1. ScAl3O6 [No. 12]: r2SCAN mean linear thermal expansion coefficient at 300 K within the full quasi-harmonic approximation (r2SCAN) 2.4 ppm/°C, percentage of the positive CTE contribution offset by negative-Grüneisen modes at 300 K (r2SCAN) 25 %